Crystal & Space group & Theory & Remark & net magnetization [Bohr magnetons per atom] \\
\hline
Co4Mn2B3 & Pmma, No. 51 & r²SCAN & - & 1.27 \\
Ca3LaAlAs4 & P-6m2 & r²SCAN & - & 0.00 \\
TiNiSiO5 & P1, No. 1 & r2SCAN+U & - & 0.00 \\
ordered Mg0.75Zn0.25S & P-43m, No. 215 & r²SCAN & - & 0.00 \\
Sn3TiSb5 & P-43n, No. 218 & r2SCAN+rVV10 & - & 0.00 \\
HfIn2O5 & P-3m1, No. 164 & r²SCAN & - & 0.00 \\
ScTiPt2 & Pmmn & r²SCAN & - & 0.00 \\
TiNaKF6 & P21/c, No. 14 & r²SCAN & - & 0.00 \\
Ca5CAs2 & R-3m, No. 166 & r²SCAN & - & 0.00 \\
AuFeSi2 & P21, No. 4 & r²SCAN & - & 0.00 \\
Ni5Na4O10 & P-1, No. 2 & HSE06 & - & 0.00 \\
VMn2S4 & Imma, No. 74 & r2SCAN+rVV10 & - & 0.86 \\
Ca3Ba6SiSb2N2 & P-3m1, No. 164 & r2SCAN+rVV10 & the magnetic order is undecided & 0.07 \\
MoTiZn2N4 & P-3m1, No. 164 & r²SCAN & - & 0.00 \\
PtMn2SrTe6 & P-3m1, No. 164 & r²SCAN & - & 0.00 \\
Cs2EuO2 & P-1 & r²SCAN & the magnetic order is undecided & 1.29 \\